With BEEF-vdW, we obtain for Mg4WTe3O16 [C2] (remark: doubtful: it includes the strain energy of another functional's geometry) a MgWO$_{4}$–MgTeO$_{4}$ mixing energy (P2/c endmembers as reference) of -2.883 meV per atom. Calculations on Sc2Pd3Sn2 [R3m] with SOGGA yield a DOS within ~0.2 eV of E$_{F}$ of 0.670 states/eV per atom. With HSE06, we obtain for a neutral boron interstitial in Sr$_{2}$Pd$_{4}$As$_{3}$ [C2, #5] (36-atom cell, μ$_{i}$ = μ$_{i}$(pure element)) (remark: doubtful: it includes the strain energy of another functional's geometry) an energy of formation of 0.85 eV. Calculations on the (10-10) surface plane of Nb$_{2}$ZnAl$_{3}$ [P6$_{3}$/mmc, #194] (13.3 Å thick film) with HSE06 (remark: doubtful: it includes the strain energy of another functional's geometry) yield a surface energy γ of 2.00 J/m2. With MS0, we obtain for the (010) surface of MgZn2Se2Te [Cm] (6.2 Å film) an E$_{vac}$ − E$_{VBM}$ of 5.81 eV. With r2SCAN, we obtain for neutral iridium on the zinc site (next to 10 Zn) in LaIrZn$_{11}$ [P-1, #2] (26-atom cell, μ$_{i}$ = μ$_{i}$(pure element)) an energy of formation of -0.73 eV. Calculations on the (110) surface plane of TiMnPtAl [F-43m, #216] (8.5 Å thick film) with PBEsol (remark: doubtful) yield a magnetic moment per atom of 0.42 μB/atom. With HSE06, we obtain for a thin (010)-oriented layer of Ti$_{2}$Nb$_{2}$In (~11 Å thick, indexed on the ordered crystal's axes) a calculated band gap E$_{g}$ of 0.00 eV. Calculations on Ge substituting for Cu in Cu2ZnSiSe4 [Pmn21] (1 in 8) with r2SCAN (remark: doubtful) yield a cell spin magnetic moment of 0.333 Bohr magnetons and a largest local magnetic moment (spin contribution) of 0.081 Bohr magnetons. With HISS, we obtain for HfNi$_{2}$Si$_{2}$ [I4/mmm, #139] a DOS within ~0.4 eV of E$_{F}$ of 0.323 states/eV per atom. Calculations on a (110) film of Fe2Ge (about 11 Å thick) with PBEsol+DMFT yield a maximum dynamically screened moment of a d shell in the paramagnetic state of 1.806 Bohr magnetons, a largest equal-time local magnetic moment of any d shell of 2.363 Bohr magnetons and a mass enhancement m*/m of 3.950. With PBEsol, we obtain for cadmium at the tin position (site 5 of 5) in Zr$_{4}$NbNi$_{5}$Sn$_{5}$ [R3m, #160] (site fraction 1/15) a DOS within ~0.4 eV of E$_{F}$ of 0.274 states/eV per atom. With PBEsol, we obtain for CoPdCuSn [P3m1, #156] (remark: without LO-TO splitting) a highest optical phonon frequency at Γ of 287 cm^-1. Calculations on strontium at the magnesium position in MgVO$_{2}$ [C2/m, #12] (site fraction 1/8) with vdW-DF-C09 (remark: doubtful: it includes the strain energy of another functional's geometry) yield a substitution energy of 1.43 eV. With MACE-MPA-0 (machine-learned potential), we obtain for YCoNi$_{3}$Sn$_{6}$ [Cm, #8] a formation energy from the elements of -0.29 eV per atom. With LDA, we obtain for tin at the titanium position (site 1 of 3) in Hf$_{4}$Ti$_{3}$CN$_{6}$ [R3m, #160] (16.7% Sn-doped) a DOS within ~0.4 eV of E$_{F}$ of 0.299 states/eV per atom.